DFT results

Crystal  Symmetry  System  Theory  Remark  Result  measured
β-NaFeO2-type MgSiN<sub>2</sub>(100) slab  -  13.2 Å slab  PBE+D3  -  electron affinity 2.3 eV  -
Ba<sub>2</sub>ZrTiO<sub>6</sub>  #225  -  LDA+U  -  volume per atom 13 A^3/atom  -
fluorite-type Al<sub>2</sub>Cu(110) slab  -  10.1 Å slab  PBEsol+D3  doubtful: it includes the strain energy of another functional's geometry  surface energy σ 1.7 J/m2  -
TaWMo  -  (100) thin film, ~8 Å thick, indexed on the ordered crystal's axes  WC  -  electronic DOS in a window of about ±0.2 eV centered on the Fermi energy 0.981 states/eV per atom  -
LaFeGe<sub>3</sub>(100) slab  #107  6.5 Å slab  GGA-PBEsol  -  net spin moment 0.3 μB per atom  -
Hf<sub>2</sub>TiSe<sub>6</sub>  #148  -  PBE+D3(BJ)  doubtful  electronic DOS in a window of about ±0.2 eV centered on the Fermi energy 0.136 states/eV per atom  -
MnFeCo2Ni4  Pmm2  Cu substituting for Co (next to 2 Co, 2 Fe, 2 Mn and 6 Ni), 12.5% Cu  GGA-PBEsol  -  a-axis lattice constant 3.501 Å; lattice constant b 3.484 Å; unit cell dimension c 7.028 Å; average distance from the impurity site to the 12 nearest atoms 2.487 Å; volumetric strain based on volume per atom 0.405 %  -
ordered Ge<sub>0.5</sub>Si<sub>0.5</sub>O<sub>2</sub>  #4  V<sub>O</sub><sup>×</sup> (site 2 of 4), 24-atom supercell  GGA-PBEsol  -  average outward movement of the atoms coordinating the defect site -0.278 Å; largest displacement magnitude among host-lattice atoms 0.374 Å  -
InC  #225  B<sub>i</sub><sup>×</sup>, 32-atom supercell  rev-vdW-DF2  -  electronic DOS in a window of about ±0.4 eV centered on the Fermi energy 0.489 states/eV per atom  -
Cu<sub>3</sub>NF<sub>3</sub>  #221  Si<sub>N</sub>, 1 out of 4  WC  doubtful: the average over energy may be far from the value at the Fermi level itself, and can even change the other way  electronic DOS in a window of about ±0.4 eV centered on the Fermi energy 0.594 states/eV per atom  -
TaAg<sub>3</sub>(111) slab  #221  9.6 Å slab  WC  -  calculated band gap E<sub>g</sub> 0.0 eV  -
Au5Sb  R32  -  GGA-PBEsol  -  a-axis lattice constant 5.195 Å; unit cell dimension c 13.96 Å  -
ordered Sn<sub>0.5</sub>Ge<sub>0.25</sub>Si<sub>0.25</sub>(11-20) slab  #160  8.6 Å film with H-terminated surfaces  PET-OMat-S (machine-learned potential)  -  surface energy referenced to the bulk and molecular H<sub>2</sub> 0.278 J/m2  -
LiH<sub>2</sub>N  #5  Cd<sub>Li</sub> (4-fold site), 1 out of 8  GGA-PBEsol  -  energy of substitution 3.2 eV  -
MoReS<sub>2</sub>Se<sub>2</sub>  #8  2D form, 1 layer thick  rev-vdW-DF2  doubtful  work function φ 4.9 eV  -
SrH<sub>2</sub>  -  (111) thin film, t ≈ 10 Å, outermost H atoms replaced with Br  r²SCAN  -  electron affinity 4.6 eV  -
ordered ZnSe<sub>0.5</sub>Te<sub>0.5</sub>  #115  Cd<sub>Zn</sub>, 1 out of 16  HSE06@PBE  -  calculated maximum bandgap in the neighbourhood of the Fermi energy 1.791 eV; calculated HOMO-LUMO gap 1.791 eV  undoped ZnSe0.5Te0.5 (alloy, F-43m): band gap 2.12 eV
Pb<sub>2</sub>HfTiO<sub>6</sub>  #107  -  GGA-PBE  -  average ε<sub>∞</sub> 6.587; orientationally averaged refractive index in the long-wavelength limit 2.567; Δn (n<sub>e</sub> − n<sub>o</sub>) -0.067  -
HfSnSiGeO<sub>8</sub>  #44  Bi<sub>Sn</sub>, 1 out of 4  GGA-PBE  doubtful  net μ<sub>spin</sub> per cell 0.926 μB  -
AcH<sub>2</sub>  #225  V<sub>H</sub><sup>×</sup>, 48-atom supercell  GGA-PBEsol  -  electronic DOS in a window of about ±0.4 eV centered on the Fermi energy 0.324 states/eV per atom  -
ZnTe  F-43m  -  HSE06@PBE  -  calculated band gap E<sub>g</sub> 1.9 eV  band gap 2.26 eV (298 K)
Na<sub>2</sub>Te(010) slab  #62  9.6 Å slab  r²SCAN  doubtful: it includes the strain energy of another functional's geometry  surface energy σ 0.3 J/m2  -
YAlSi(100) slab  #63  4.0 Å slab  r²SCAN  -  work function φ 3.5 eV  -
BSbO<sub>4</sub>(100) slab  #82  4.8 Å slab  rSCAN  -  IP 6.6 eV  -